DFT results

Task: estimate the r2SCAN result for HgCd2S3 (space group Cc).
Answer: ρ 5.64 g/cc, ΔE vs. competing phases 15 meV per atom and atomization energy per atom 2.52 eV per atom

Task: estimate the r2SCAN result for Pt$_7$Ti (space group I4/mmm).
Answer: ρ 19.32 g/cc, ΔE vs. competing phases 26 meV per atom, atomization energy per atom 6.06 eV per atom and electronic density of states at the Fermi level N(E$_F$) 0.86 per eV per atom

Q: What does r²SCAN+rVV10 give for the S$_2$Sb (11$\bar{2}$) surface (space group C2/m)?
A: The surface energy σ is 0.40 J m-2.

Q: What does r2SCAN give for Cd$_3$CoTh$_3$ (space group Fd$\bar{3}$m)?
A: The ρ is 10.19 g/cc, the ΔE vs. competing phases is -35 meV per atom, the atomization energy per atom is 3.91 eV per atom and the electronic density of states at the Fermi level N(E$_F$) is 0.67 per eV per atom.

Q: What does r²SCAN+U, at the ground state's structure give for Na3GdI2Br4 (space group C2)?
A: The estimated energy separation from the Ce³⁺ 5d state to the conduction band minimum is 0.72 eV.

Task: estimate the r2SCAN result for MoO$_6$Y$_2$ (space group P2$_1$2$_1$2$_1$).
Answer: bulk modulus B 136 GPa

Q: What does r²SCAN+rVV10 give for Hg2GeTe4 (space group I-4)?
A: The net magnetic moment μ is 0.00 μ_B/atom.

Q: What does the study of doping limits (r²SCAN+rVV10, against HSE06's band edges) give for Ba$_6$S$_8$Zr (space group Fm$\bar{3}$m)?
A: The CBM energy minus n-type Fermi-level pinning energy is 0.171 eV and the p-type pinning energy relative to the VBM is 1.05 eV.

Task: estimate the r2SCAN result for Cd$_\text{i}$ in CuGa$_5$O$_8$ (space group F$\bar{4}$3m) (remark: with one Cu atom pushed out of its site, with the framework broken).
Answer: E$_b$ of one added Cd atom -2.86 eV

Q: What does r2SCAN give for the Be$_3$Co$_4$Ti (112) surface (space group P4/mmm) (no spin)?
A: The E$_{vac}$ − E$_F$ is 4.68 eV.

Q: What does the study of a defect (r²SCAN, against HSE06's band edges, with one trapped carrier's self-interaction removed) give for F$_\text{i}$ in Ag$_3$AsS$_4$ (space group Pmn2$_1$)?
A: The E$_f$(defect) at E$_F$ = (E$_V$ + E$_C$)/2 for the most favorable chemical potentials is 1.16 eV and the energy to form the interstitial from its elemental reservoir at a mid-gap Fermi level is -1.70 eV.

Task: estimate the r2SCAN result for AlPa$_3$ (space group I4/mmm).
Answer: lowest formation energy of an A$_B$ + B$_A$ antisite defect pair 0.55 eV

Task: estimate the r²SCAN+rVV10 result for ordered Sn$_{0.25}$Ge$_{0.5}$Si$_{0.25}$ (space group I$\bar{4}$2d).
Answer: ρ 4.97 g/cc, ΔE vs. competing phases 35 meV per atom and atomization energy per atom 4.07 eV per atom

Q: What does r2SCAN give for a neutral O vacancy in Ag3BO3 (space group R-3c) (O-rich)?
A: The formation energy is 3.55 eV.

Q: What does r²SCAN+rVV10 give for CsPr(CO3)2 (space group P-1) (remark: 4f moments left out)?
A: The net magnetic moment μ is 0.00 μ_B/atom.

Q: What does r2SCAN give for N$_\text{i}$ in S$_4$Sc$_5$Si (space group I4/m)?
A: The E$_b$ of one added N atom is 0.27 eV, the effective volume of one added nitrogen atom is 10.1 Å3 and the net spin moment change of the simulation cell after inserting one nitrogen atom is 0.00 Bohr magnetons.

Q: What does r²SCAN+rVV10 give for UAs2 (space group P4/nmm)?
A: The formation energy is -0.88 eV per atom.
Experimentally, UAs2 (P4/nmm) has a formation enthalpy of -252 kJ/mol (298 K).

Q: What does r²SCAN+rVV10 give for N$_9$PS (space group P2$_1$/c)?
A: The net magnetic moment μ is 0.00 μ_B/atom.

Q: What does r²SCANh give for In$_{26}$N$_{27}$Rh (space group F$\bar{4}$3m)?
A: The net magnetic moment μ is 0.00 μ_B/atom.

Q: What does r²SCAN+rVV10 give for PdSb$_2$U (space group P4/nmm)?
A: The ρ is 10.50 g/cc, the ΔE vs. competing phases is -1 meV per atom, the atomization energy per atom is 4.63 eV per atom and the electronic density of states at the Fermi level N(E$_F$) is 0.67 per eV per atom.

Q: What does evGW0 from r²SCAN give for AgAsO$_3$ (space group P$\bar{1}$)?
A: The evGW0 direct band gap is 3.04 eV.

Task: estimate the r²SCAN+rVV10 result for Ca2Cd2Te3Se (space group C2).
Answer: shear modulus 6 GPa and Young's modulus E 16 GPa

Q: What does r2SCAN give for the MnP-type NiSi (001) surface (no spin)?
A: The surface energy σ is 1.91 J m-2.

Task: estimate the the study of doping limits (r²SCAN, against HSE06's band edges) result for pseudowollastonite-type SrGeO3 (space group C2/c).
Answer: p-type pinning energy relative to the VBM 1.25 eV and CBM energy minus n-type Fermi-level pinning energy 0.57 eV